Calculated properties

1. FeCo(110)/LiPb(01-12): r2SCAN+rVV10 work of separation W_sep 2.09 J/m2, shortest nearest-neighbor distance across the interface 2.53 Å, Φ(FeCo) − Φ(LiPb) 1.11 eV
2. HfSe₃(001)/CuGaS₂(110): r2SCAN+rVV10 work of separation W_sep 0.352 J/m2, shortest nearest-neighbor distance across the interface 2.71 Å, interface dipole potential 0.0446 eV
3. Ibam SiSe2(110) on P4mm BaTiO3(100): r2SCAN+rVV10 work of separation W_sep 0.297 J/m2, shortest nearest-neighbor distance across the interface 2.83 Å, interface dipole potential -0.359 eV
4. Fm-3m Al(111) on R-3c NdAlO3(10-11): r2SCAN+rVV10 (remark: this method failed a lab check: work of separation) work of separation W_sep 1.10 J/m2
5. Pm-3m LuPd(110) on Pmmn Cu3Al(100): r2SCAN+rVV10 work of separation W_sep 2.75 J/m2, shortest nearest-neighbor distance across the interface 2.53 Å, Φ(LuPd) − Φ(Cu₃Al) -1.38 eV
6. MgPd(110)/SrSiO₃(100), lattice match 3: r2SCAN+rVV10 (remark: this method failed a lab check: work of separation) work of separation W_sep 0.729 J/m2
7. Pm-3m CsPbCl3(100) on I-4 ZnGa2Te4(001): r2SCAN+rVV10 work of separation W_sep 0.553 J/m2, shortest nearest-neighbor distance across the interface 2.29 Å, interface dipole potential -1.04 eV
8. Ti(0001)/TaIrTe₄(001): r2SCAN+rVV10 work of separation W_sep 1.85 J/m2, shortest nearest-neighbor distance across the interface 2.60 Å, Φ(Ti) − Φ(TaIrTe₄) 0.123 eV
9. Cu(100)/Pb₂ZrTiO₆(110) [perovskite (100)]: r2SCAN+rVV10 (remark: this method failed a lab check: work of separation) work of separation W_sep 1.40 J/m2
10. t-HfO₂(001)/cubic CdSe(110), lattice match 2: r2SCAN+rVV10 work of separation W_sep 0.550 J/m2, shortest nearest-neighbor distance across the interface 2.26 Å, interface dipole potential 0.0943 eV
11. P63/mmc TaS2(0001) on Pm-3m HoHg(111): r2SCAN+rVV10 work of separation W_sep 2.37 J/m2, shortest nearest-neighbor distance across the interface 2.57 Å, Φ(TaS₂) − Φ(HoHg) 3.35 eV
12. P4/nmm SnO(001) on C2/m As2Te3(001): r2SCAN+rVV10 work of separation W_sep 0.331 J/m2, shortest nearest-neighbor distance across the interface 3.22 Å, interface dipole potential -0.276 eV